Calculated properties

- amorphous Ga-Zn-O with Ga:Zn = 5:1, O atom (bonded to 3 Ga; 3.38 Å from the defect) at an O vacancy holding one H (charge -1; as H on metal; the missing O was bonded to 3 Ga; nearest metals Ga at 1.6 Å, Ga at 1.8 Å, Ga at 2.1 Å, Ga at 3.4 Å and Ga at 3.4 Å): r2SCAN (remark: not checked against measurements; a learned potential made the glass; metals trap two of the electrons, and in HSE06 such forms are almost never as stable as charge +1; without the cell's charged background, about 0.2 eV higher per unit of positive charge; with the core hole its sign may differ) initial-state O 1s core-level binding energy shift relative to the O average in the defect-free film 0.17 eV, initial-state O 1s core-level binding energy shift relative to the same atom in the defect-free structure -0.40 eV
- SiO2 on Si(001) (model 2), Si atom (bonded to 1 O at 1.68 Å and 3 Si at 2.36 to 2.39 Å; 1.7 Å from the defect's centre; 2.5 Å into the Si from the interface) at a regular Si-Si bond with added 2 H (charge 0; 1.3 Å into the Si from the interface) in a stack: PBEsol ΔSCF on HSE06 geometries (remark: atoms' shifts narrowly missed their lab check; one small model of the interface; atoms move off their sites; the named bond stays whole, and another breaks; the frozen core made Si's shifts 12% too large in test molecules) silicon 2p core-electron binding energy relative to its average inside the Si with the defect absent 0.88 eV, initial-state contribution to the Si 2p core-level shift relative to the mean line position inside the defect-free Si 0.53 eV, contribution of final-state effects to ΔEB(Si 2p), measured from the mean EB inside the Si without the defect 0.35 eV
- wurtzite-type AlN(0001) capacitor with Ti-terminated TiN(111) electrodes at zero bias, 10 cation layers thick, TiN (NaCl structure) strained to the film's in-plane lattice, single-domain state, abrupt interfaces, layer 1 on the negative bound-charge side: r2SCAN+rVV10 (remark: not checked against measurements) polar cation–anion off-centring along the film normal in cation layer 7 0.59 Å, polar cation–anion off-centring along the film normal in cation layer 8 0.59 Å, polar cation–anion off-centring along the film normal in cation layer 9 0.59 Å, polar cation–anion off-centring along the film normal in cation layer 10 0.63 Å
- a-In–Ga–Zn–O with cation ratio In:Ga:Zn = 1:2:1, O atom (bonded to 1 In, 1 Ga and 1 Zn at 1.79 to 2.15 Å), quenched, defect-free, sample ID 2: r2SCAN (remark: such values missed their lab check; a learned potential made the glass) oxygen-17 quadrupolar coupling C_Q 5.59 MHz, quadrupolar asymmetry parameter ηQ 0.42
- TiO2 (structure type: anatase), (101)-oriented film under +2% biaxial strain, space group C2/m, axes of the ideal anatase cell: PBEsol on r2SCAN+rVV10 geometries (remark: this method missed its lab check) high-frequency dielectric constant along a 7.05, optical dielectric constant along the b axis 6.66, optical dielectric constant along the c axis 6.30
- gas-phase dissociative electron attachment e⁻ + Ga(MeCp) → Ga⁻ + MeCp: PBE0-D3(BJ)//ωB97X-D3(BJ) (remark: not checked against measurements; an atom's spin-orbit lowering may be too small) thermodynamic threshold (T = 0 K) 3.15 eV
- an isolated pair of neutral Sc and I atoms, lowest electronic state found: scalar-relativistic r2SCAN HOMO level at 0.25 Å separation -4.32 eV, HOMO level at 0.3 Å separation -5.38 eV, HOMO level at 0.35 Å separation -4.85 eV, HOMO level at 0.4 Å separation -4.79 eV, HOMO level at 0.45 Å separation -4.72 eV, HOMO level at 0.5 Å separation -5.17 eV
- β-Si3N4(0001) with 6.0 OH and 6.0 NH per nm², reaction O-H* + HfCp(NMe2)3 → O-Hf(NMe2)3* + CpH (HfCp(NMe2)3 = (cyclopentadienyl)tris(dimethylamido)hafnium), 1.50 nm² cell, gas at 10 Pa: transition-state theory on optB88-vdW//r2SCAN+rVV10 (remark: r2SCAN+rVV10 missed its lab check on sticking probabilities; an approximate top, which may be no true saddle; the slab has a lower form; with estimated vibrations) common logarithm of the net per-site reaction rate in s⁻¹ at 150 °C, competition from other reactions ignored -5.4, common logarithm of the net per-site reaction rate in s⁻¹ at 250 °C, competition from other reactions ignored -5.2, common logarithm of the net per-site reaction rate in s⁻¹ at 350 °C, competition from other reactions ignored -5.0, common logarithm of the net per-site reaction rate in s⁻¹ at 450 °C, competition from other reactions ignored -4.9
- polar orthorhombic (Pca21) Hf0.5Zr0.5O2 with Sb on 12.5% of the cation sites and compensating vacancies on 3.12% of the O sites, stress-free, one quasi-random Hf14Zr14Sb4O62 cell, uniform polarization reversal through the tetragonal structure: r2SCAN+rVV10 mean anion shift relative to the cation sublattice 0.441 Å, effective charge per anion over the polarization reversal path -1.87 e
- bond scission of adsorbed CH2C(O)CHC(CH2)O that gives CH2C(O)CHC(CH)O* and H* on rhodium (111): harmonic transition-state theory on RPBE//rev-vdW-DF2 base-10 logarithm of the forward reaction rate constant in s⁻¹ at 200 °C 4.7, base-10 logarithm of the forward reaction rate constant in s⁻¹ at 300 °C 6.3, base-10 logarithm of the forward reaction rate constant in s⁻¹ at 400 °C 7.4, log₁₀(k_−1/s⁻¹), reverse step, per site with θ = 1 for each reacting adsorbate, T = 300 °C 7.6
- ZrO2:Ti (Pca2₁, Ti on 6.25% of cation sites), single-domain (001) epitaxial film at -3% in-plane biaxial strain, single Zr30Ti2O64 SQS, 1 ∥ long axis, 3 ∥ polarization defined relative to the fluorite phase: r2SCAN (remark: not checked against measurements) C11 453 GPa, C22 384 GPa, C33 412 GPa, C23 156 GPa, C13 136 GPa, C12 204 GPa
- the reaction (CH3)2NNH2* → N(CH3)2* + NH2* on Ir(111) precovered with 11.6 F per nm², 1.03 nm² cell: rev-vdW-DF2 transition-state N–N bond length for the bond being broken 2.76 Å, abs(ν_imag) at the TS, rigid slab 56 cm^-1, total net Bader charge of the adsorbed species in the TS geometry 0.31 e, ZPE correction to the forward barrier -0.18 eV
- Ge dangling bond back-bonded to two Ge and one O near the Al2O3/Ge(001) interface, 0.3 Å into the Ge from interface 2, the lower (001) face of Ge against Al2O3, total charge 0, reaction: Ge• + H2 → Ge-H + H: RPBE (remark: one path at one site in one model; the released atom ends up bonded, not free; an end point may not be fully relaxed; more than one step, with one saddle converged; the path dips below its start; not checked against measurements) energy barrier from the initial state to the transition state 0.98 eV
- a-InGaZnO4 cooled at a rate of 270 × 10¹² K/s, Ga atom (bonded to 4 O; 3.63 Å from the defect) at an O vacancy (charge +2; the missing O was bonded to 1 In and 2 Zn; nearest metals Zn at 2.6 Å, Zn at 2.7 Å, In at 3.1 Å, Zn at 3.5 Å and Ga at 3.6 Å): r2SCAN (remark: such values missed their lab check; a learned potential made the glass; includes a lasting rearrangement of the glass) ⁷¹Ga NMR quadrupolar coupling parameter C_Q 19.0 MHz, quadrupolar asymmetry parameter ηQ 0.24
- amorphous In-Zn-O with In:Zn = 1:1, O atom (neighbours Zn at 2.02 Å (which has 3 O), Zn at 2.03 Å (5 O), In at 2.06 Å (5 O), In at 2.15 Å (5 O); 2.67 Å from the defect) at an O vacancy (charge 0; the missing O was bonded to 3 In and 1 Zn; nearest metals Zn at 1.8 Å, In at 2.0 Å, In at 2.5 Å, In at 2.7 Å and Zn at 2.8 Å): HSE06 on r2SCAN geometries (remark: such values missed their lab check; a learned potential made the glass) oxygen-17 quadrupolar coupling C_Q -2.65 MHz, quadrupolar asymmetry parameter ηQ 0.87
- Pca2_1 ZrO2:Si with 3.12% Si on the cation sublattice and 3.12% uncompensated O vacancies on the O sublattice, mechanically free, single Zr31SiO62 SQS, monodomain, long axis as 1, polarization as 3, sign of P taken from the fluorite reference: r2SCAN+rVV10 (remark: not checked against measurements) piezoelectric modulus d33 -4.7 pm/V, piezoelectric modulus d31 -1.7 pm/V, piezoelectric modulus d32 -1.8 pm/V, piezoelectric modulus d15 -2.4 pm/V, piezoelectric modulus d24 10.6 pm/V, d33,f (clamped film, along c) -5.86 pm/V